Within r²SCAN, beta-Y2Si2O7 (space group C2/m) is found to have an average distance from Y to its 6 nearest neighbors of 2.272 Å. Within r²SCAN, YGa3Cu4O8 (space group C2/m) is found to have an average distance from Y to its 6 nearest neighbors of 2.204 Å and an average distance from Ga to its 6 nearest neighbors of 2.030 Å.